First-principles data

Calculations on an O atom (bonded to 1 Ga and 3 Zn at 1.84 to 2.04 Å) in non-crystalline Ga-Zn oxide of metal composition Ga:Zn = 1:2 (defect-free, melt-quenched sample 1) with LAK on r²SCAN geometries (remark: such values missed their lab check; a learned potential made the glass; the sign means little, as η is near 1) yield a C_Q (e²qQ/h) of ¹⁷O of 1.92 MHz.